First-principles data

Task: estimate the r²SCAN molecular dynamics result for the recoil ejection of GeCl from the surface of initially clean Ge(100)-p(2×2) (asymmetric dimers) with 3.1 Cl/nm² added (single trajectory, recoil energy 6.1 eV, whole GeCl group kicked along the outward surface normal, 3 Ge–Ge bonds to the surface, group's Ge atom 2.03 Å below the topmost atom, 1.28 nm² cell, 0 K).
Answer: z(16.24 fs) − z(0) for GeCl 0.52 Å, z(33.82 fs) − z(0) for GeCl 1.03 Å, z(57.56 fs) − z(0) for GeCl 1.57 Å, z(82.61 fs) − z(0) for GeCl 2.06 Å, z(109.41 fs) − z(0) for GeCl 2.52 Å and z(145.13 fs) − z(0) for GeCl 3.04 Å